Simulation summary

crystal & system & theory & post-adsorption work function φ [eV] \\
\hline
bare Ru(0001) & intact adsorbed SiMe3(OH), coverage 0.99 per nm² & r2SCAN on r2SCAN+rVV10 geometries & 3.94 \\